DFT results

monoclinic RbMn6As7O24 (P2_1/m, no. 11) was studied in r²SCAN+U, where its largest atomic moment equals 4.25 μB, its magnetisation equals 0.00 T and its lead of parallel spins over the best other order equals -5 meV per magnetic atom.
monoclinic Rb2IrO3 (P2_1/m, no. 11) was studied in DFT-r2SCAN (remark: the magnetic order is undecided), where its largest atomic moment equals 0.35 μB, its magnetisation equals 0.00 T and its lead of parallel spins over the best other order equals -1 meV per magnetic atom.
Rb2AgCeF6 (Fm-3m) was studied in r²SCAN+U (remark: the magnetic order is undecided), where its largest atomic moment equals 0.93 μB, its magnetisation equals 0.06 T and its lead of parallel spins over the best other order equals 0.0 meV per magnetic atom.
Zr3Mn2Si3 (Cmcm) was studied in DFT-r2SCAN, where its largest atomic moment equals 3.00 μB, its magnetisation equals 0.00 T, its size of the spin polarisation at Fermi level equals 0.0 % and its lead of parallel spins over the best other order equals -33 meV per magnetic atom.
Within DFT-PBE, trigonal CrMoCl6 (P-31m, no. 162) is found to have a largest atomic moment of 2.40 μB, a magnetisation of 0.00 T and a lead of parallel spins over the best other order of -149 meV per magnetic atom.
Within DFT-r2SCAN, tetragonal NaFeSe2 (I-42d, no. 122) is found to have a largest atomic moment of 3.48 μB, a magnetisation of 0.00 T and a lead of parallel spins over the best other order of -451 meV per magnetic atom.
Within DFT-r2SCAN, cubic MnFeRh2 (Fm-3m, no. 225) is found to have a largest atomic moment of 3.88 μB, a magnetisation of 1.92 T, a size of the spin polarisation at Fermi level of 63 % and a lead of parallel spins over the best other order of 66 meV per magnetic atom.
Within r²SCAN+U, BaFeAlO4 (C2) is found to have a largest atomic moment of 3.68 μB, a magnetisation of 0.00 T and a lead of parallel spins over the best other order of -238 meV per magnetic atom.
Within DFT-r2SCAN, tetragonal Na5Co2S5 (I4mm, no. 107) is found to have a largest atomic moment of 2.19 μB, a magnetisation of 0.00 T, a size of the spin polarisation at Fermi level of 0.0 % and a lead of parallel spins over the best other order of -133 meV per magnetic atom.
tetragonal Fe6NiRh (I4/mmm, no. 139) was studied in DFT-r2SCAN, where its largest atomic moment equals 3.08 μB, its magnetisation equals 2.28 T, its size of the spin polarisation at Fermi level equals 44 % and its lead of parallel spins over the best other order equals 144 meV per magnetic atom.
Within DFT-r2SCAN, BaLaCo4As4 (P4/mmm) (remark: the magnetic order is undecided) is found to have a largest atomic moment of 0.99 μB, a magnetisation of 0.00 T, a size of the spin polarisation at Fermi level of 0.0 % and a lead of parallel spins over the best other order of -1 meV per magnetic atom.
Within DFT-r2SCAN, berdesinskiite (TiV2O5) is found to have a largest atomic moment of 1.41 μB and a magnetisation of 0.56 T.
Cr3GeC (Pm-3m) was studied in DFT-r2SCAN, where its largest atomic moment equals 2.35 μB, its magnetisation equals 0.00 T, its size of the spin polarisation at Fermi level equals 0.0 % and its lead of parallel spins over the best other order equals -54 meV per magnetic atom.
cubic Co5O8 (F-43m, no. 216) was studied in DFT-r2SCAN, where its largest atomic moment equals 2.64 μB, its magnetisation equals 0.46 T, its size of the spin polarisation at Fermi level equals 100 % and its lead of parallel spins over the best other order equals 32.3 meV per magnetic atom.
monoclinic KRuO2 (C2/m, no. 12) was studied in r²SCAN+rVV10 (remark: the magnetic order is undecided), where its largest atomic moment equals 0.64 μB, its magnetisation equals 0.23 T, its size of the spin polarisation at Fermi level equals 100 % and its lead of parallel spins over the best other order equals 0.0 meV per magnetic atom.
orthorhombic Li2FeBO4 (I2_12_12_1, no. 24) was studied in r²SCAN+U, where its largest atomic moment equals 3.75 μB, its magnetisation equals 0.00 T and its lead of parallel spins over the best other order equals -21 meV per magnetic atom.